Calculated properties

At the RS-DDH level, Si₃GeC₆ [Cm, No. 8] (biaxial ε∥ = +0.75%, (100) plane) shows a calculated electronic band gap of 1.3 eV.

At the vdW-DF level, wolframite InNbO₄ shows a calculated electronic band gap of 3.2 eV.

At the DFT-HSE06 level, Cs₂NbO₃F [I4mm, No. 107] (keeping the Rb₂NbO₃F lattice) shows a calculated electronic band gap of 3.0 eV.

At the r²SCAN+SOC level, Ba₂SrCdS₄ [P2/m, No. 10] shows a calculated electronic band gap of 2.3 eV.

At the DFT-HSE06 level, FrCs₃Br₄ [Cmmm, No. 65] ((010) in-plane biaxial strain of -2.25%, no out-of-plane cell relaxation) shows a calculated electronic band gap of 5.4 eV.

According to r²SCANh, Zn₅S₃SeTe [R3m, No. 160] has a calculated electronic band gap of 1.3 eV.

When CdTe (F-43m) is measured, the band gap is 1.4 eV (p-type electrode). According to TASK, zinc-blende CdTe [F-43m, No. 216] (under 4 GPa) has a calculated electronic band gap of 2.2 eV.

According to DFT-HSE06, Hf2Zr3TiN6 [P-62m] has a calculated electronic band gap of 0.0 eV.

According to DFT (LDA), CaHgBr₂ [R-3m, No. 166] (keeping the CaHgI₂ lattice) has a calculated electronic band gap of 3.1 eV.

At the DFT-HSE06 level, TiGe₃O₈ [C222, No. 21] shows a calculated electronic band gap of 4.8 eV.

At the r²SCAN+rVV10 level, NaAlPb₂O₆ [R3, No. 146] (keeping the NaFePb₂O₆ lattice) shows a calculated electronic band gap of 0.6 eV.

According to sX-LDA, PtSSe [R-3m, No. 166] (applied [1-100]–[0001] shear of +5.4%) (remark: doubtful: the gap is so narrow that the bands may be crossed or inverted) has a calculated electronic band gap of 0.1 eV.

At the DFT-HSE06 level, Zr2RuVN4 [P3m1] (on the lattice of Zr2NbVN4) shows a calculated electronic band gap of 0.0 eV.

According to SCAN, In₅P₄Sb [I-4m2, No. 119] (biaxial ε∥ = -1%, (001) plane) has a calculated electronic band gap of 0.2 eV.

According to HISS, Ag3AsS4 [I-42m] has a calculated electronic band gap of 2.3 eV.

According to DFT-HSE06, Ta₂WCN₂ [Cm, No. 8] has a calculated electronic band gap of 0.0 eV.

At the WC level, RbRhSe₂ [R-3m, No. 166] shows a calculated electronic band gap of 0.7 eV.

According to DFT-PBEsol, NaLi₂SeCl [I4mm, No. 107] has a calculated electronic band gap of 2.4 eV.

According to r²SCAN+rVV10+SOC, LaIrAl [P-62m] has a calculated electronic band gap of 0.0 eV.

At the DFT-r2SCAN level, CaPdAg [Imma, No. 74] (keeping the CaPdCu lattice) shows a calculated electronic band gap of 0.0 eV.

According to DFT-r2SCAN, MgHg₄S₄Se [R3m, No. 160] (biaxial ε∥ = -1.6%, (0001) plane) has a calculated electronic band gap of 0.2 eV.

At the DFT-r2SCAN level, CsRb₂AuC₄N₄ [Cc, No. 9] shows a calculated electronic band gap of 4.5 eV.

As measured, unstrained As2S2Se (amorphous) has an optical gap of 1.79 eV (298 K, photon energy where absorption coefficient is about 8 cm-1, optical transmission). According to DFT (LDA), As2S2Se [R3m] (on the lattice of Sb2S2Se) (remark: doubtful: the gap is so narrow that the bands may be crossed or inverted) has a calculated electronic band gap of 0.1 eV.

At the OFR2 level, KSrHf₂O₆ [P4/mmm, No. 123] (keeping the KSrNb₂O₆ lattice) shows a calculated electronic band gap of 0.0 eV.

According to PBEsol+DMFT, Cu₂OSe [Cc, No. 9] has a calculated electronic band gap of 0.0 eV.

At the DFT-HSE06 level, La₂CuZnAl₆ [P4mm, No. 99] shows a calculated electronic band gap of 0.0 eV.

At the WC level, Ti₅Ga [Cmmm, No. 65] (uniaxial strain ε = +3% along [001]) shows a calculated electronic band gap of 0.0 eV.

At the evGW@r²SCAN level, Sn₂PtS₄Se₂ [C2/m, No. 12] shows a calculated electronic band gap of 1.5 eV.

At the M08-HX level, TiSi₃C₄ [P3m1, No. 156] (uniaxial strain ε = +2.4% along [1-100]) shows a calculated electronic band gap of 3.7 eV.

At the DFT-HSE06 level, PdNiGe [P4/nmm] (-0.5% uniaxial strain along [001]) shows a calculated electronic band gap of 0.0 eV.

At the HSEsol level, Ba₂NiGe [Cm, No. 8] shows a calculated electronic band gap of 0.0 eV.

At the rSCAN level, GaAl₃PBi₃ [Cm, No. 8] shows a calculated electronic band gap of 0.0 eV.